DFT results

compound & space group & case & functional & remark & result & experiment \\
\hline
C6HfSi5 & R3 & (0001) biaxial strain, ε = +3% & r2SCAN & - & εs 14.0 & - \\
MgZr2Ti & P4/mmm & - & PET-MAD-S 1.6 (machine-learned potential) & - & polycrystalline shear modulus in the Voigt-Reuss-Hill approximation 25.04 GPa; Young's modulus (Voigt–Reuss–Hill average) 66.87 GPa; stiffness matrix element C11 110.5 GPa; stiffness matrix element C12 30.36 GPa; stiffness matrix element C13 56.75 GPa; stiffness matrix element C33 103.4 GPa & - \\
Br6In2KLu & R3 & - & r2SCAN & doubtful & electron effective mass m* 1.17 m₀ & - \\
V2CSn MAX phase & P63/mmc & - & SCAN & doubtful: it includes the strain energy of another functional's geometry & formation energy from the elements -0.39 eV/atom & - \\
CCaO3 & C2/m & - & HSE06 & - & theoretical lowest direct bandgap 6.364 eV & - \\
Au2Ti & P4/nmm & - & vdW-DF-C09 & - & formation energy from the elements -0.31 eV/atom & - \\
Al2Zr & P6/mmm & - & r2SCAN & - & lattice parameter a 4.404 Å; c lattice constant 3.203 Å; crystal density 4.481 g/cm^3; mean distance to the closest neighbouring atom 2.697 Å; average bond length from Zr to its 14 closest atoms 3.033 Å & Al2Zr (P63/mmc): density 4.561 g/cm³ (X-ray density) \\
HfInNV & P-3m1 & at the lattice parameters of HfTiInN & HSE06 & - & theoretical band gap 0.00 eV & - \\
CdMgSSe4Zn3 & Cm & - & HSE06 & - & crystal density 4.673 g/cm^3; mean distance to the closest neighbouring atom 2.453 Å; lattice parameter a 21.17 Å; lattice constant b 4.086 Å; c lattice constant 5.814 Å; interaxial angle β in the conventional cell 105.9 degrees & - \\
CdMg3ZnS2Te3 & Cm & -2.4% biaxial strain in the (001) plane & HSE06 & - & theoretical band gap 2.07 eV & - \\
HgRuZr2 & P4/mmm & - & PET-OMat-S (machine-learned potential) & - & volume per atom 19.7 Å^3/atom & - \\
In3N6Sc2Y & C2/m & - & PBEsol & - & bulk elastic modulus 185 GPa & - \\